First-principles data

Crystal  Space group  System  Theory  Remark  Result
CdZn2Te3  P3m1  neutral Te vacancy (site 2 of 6), 36-atom cell  DD-r2SCANH  -  theoretical widest gap in the density of states around EF 1.981 eV; theoretical E_gap (HOMO-LUMO) 1.981 eV
NbWGe2Si2  C2/m, no. 12  -  optB88-vdW  doubtful: it includes the strain energy of another functional's geometry  formation energy -0.1 eV/atom
Na2GaI3  Immm, no. 71  sulfur replacing iodine (site 2 of 2), 1/27 substitution  GGA-PBEsol  -  substitutional energy 1.3 eV
ordered Sr0.5Ca0.5Mg2AsP  Cmmm, no. 65  -  TPSS  -  electron effective mass m* 0.28 m_0
Ta5Mo4Fe  P4/mmm  neutral Mo vacancy (14-fold site), 40-atom cell  r2SCAN meta-GGA  doubtful: the result may have an error that comes from the set-up or the analysis  average outward displacement of the defect's nearest neighbors -0.023 angstrom
SrLaTi2O6  Pmn21, no. 31  hydrogen replacing oxygen (site 3 of 4), 1/24 substitution  r2SCAN meta-GGA  -  substitutional energy 5.5 eV
Mg3AuAg2  -  (101)-oriented slab, thickness ≈ 9 Å, indexed as {310} in the underlying cubic cell, Cd substituted for the outermost Ag  GGA-PBEsol  -  mean nearest-neighbor separation 2.791 angstrom; thickness t measured between outermost atomic centres 8.685 angstrom; shortest interatomic distance between a substituted site and the remainder of the film 2.883 angstrom
BaLa8Ir4(1 1 0) surface  C2/m, no. 12  t_film = 4.1 Å  MACE-MPA-0 (machine-learned potential)  -  surface energy 0.7 J m⁻²
ordered PdGe0.5Si0.5(1 1 0) surface  P4mm, no. 99  t_film = 19.3 Å  r2SCAN meta-GGA  -  surface energy 0.7 J m⁻²
RuRh2Co2Al5  Cm, no. 8  germanium replacing aluminum (next to 6 Al, 3 Co, 4 Rh and 1 Ru), 1/15 substitution  GGA-PBEsol  doubtful: it relaxed to a cell whose proportions differ from the given one's by over 8%  substitutional energy 1.0 eV
Ba2Mg3In4Al  P-4m2, no. 115  lead replacing indium (site 3 of 3), 1/16 substitution  r2SCAN meta-GGA  -  substitutional energy -0.2 eV
TiMnIrGe  F-43m, no. 216  -  GGA-PBEsol  -  vL (polycrystal) 5.768 km/s; transverse elastic wave velocity in the polycrystal 3.042 km/s; elastic-constant Debye temperature TD 429.6 K
LiCrBr4  P2/m, no. 10  nanosheet, 1 ML  HSE06 hybrid DFT  -  electron effective mass m* 1.02 m_0
Si2Se  -  neutral selenium-on-silicon antisite defect (next to 2 Se and 2 Si) in a sheet, selenium-rich, 24 atoms/cell  HSE06 hybrid DFT  -  ΔEf 1.9 eV
CoNi2  I41/amd, no. 141  -  MEAM (force field)  -  VRH shear modulus G 92.35 GPa; VRH-averaged elastic modulus E 239.7 GPa; elastic constant C11 276.5 GPa; elastic constant C12 158.9 GPa; elastic constant C13 157.4 GPa; elastic constant C33 276.5 GPa
Zr3Si5C8  P3m1, no. 156  boron replacing carbon (site 5 of 8), 1/24 substitution  r2SCAN meta-GGA  -  cell length a 3.268 angstrom; unit-cell edge length c 21.87 angstrom; mean dopant–neighbour distance over the 3 closest atoms 2.035 angstrom; change in cell volume per atom 0.822 %